First-principles data

When an O atom (bonded to 1 In, 1 Ga and 2 Zn; 2.80 Å from the defect) at an O vacancy (charge 0; the missing O was bonded to 1 In, 2 Ga and 1 Zn; nearest metals Zn at 1.7 Å, Ga at 1.8 Å, Ga at 1.9 Å, In at 2.5 Å and Zn at 3.7 Å) in amorphous InGaZnO4 of low density (5.24 g/cm³) is calculated with HSE06 on r2SCAN geometries (remark: such values missed their lab check; a learned potential made the glass; the sign means little, as η is near 1), the quadrupole coupling C_Q of ¹⁷O is -4.33 MHz.